First-principles data

Q: What does r2SCAN give for NaDyO2 [R-3m] (remark: 4f levels left out)?
A: The theoretical direct gap Eg^dir is 5.03 eV.

Task: estimate the r2SCAN result for Sc5O7 (001) [C2/m].
Answer: surface energy σ 1.29 J/m^2

Task: estimate the PBEsol result for Ba5Zn3 [I4/mcm].
Answer: magnetization M 0.00 μB per atom

Q: What does r2SCAN give for Pd5Cu2Ga [P4/mmm]?
A: The shear modulus μ is 38 GPa and the modulus of elasticity in tension is 106 GPa.